Simulation summary

1. diamond cubic Si (space group No. 227), tin–hydrogen complex (Sn_{Si}–H_{i}), charge 0, spin 1/2, about C3v symmetry, nucleus: Si with 4 Si at 2.34 to 2.37 Å and 1 H at 2.49 Å, 5.85 Å from the atom with the most spin, mean of 3 alike: PBEsol on HSE06 geometries (remark: this charge is never the stable one; sensitive to the k-mesh) net spin on the atom (in its Voronoi cell) 0.021 electrons